| Formula | System | Functional | Remark | Energy of the heaped or upright form less the flat-lying form [eV] |
|---|---|---|---|---|
| 2-atom Mo cluster on TiN(111), with a full layer of O in the places of the next N, and H on one O in three | unreacted with the surface | RPBE | the same calculation in r2SCAN+rVV10 missed its lab check; an idealized termination | 0.22 |